the reactant complex of the gas-phase abstraction CuI + CH3 → Cu + CH3I (doublet) was studied in ωB97X-D3(BJ), where its r_Cu–I (bond cleaved in the reaction) equals 2.40 Å, its copper-iodine bond order from Mayer analysis for the bond that the reaction breaks equals 1.06, its d(C–I) for the bond formed by the reaction equals 4.07 Å and its C-I Mayer bond order (bond formed by the reaction) equals 0.07.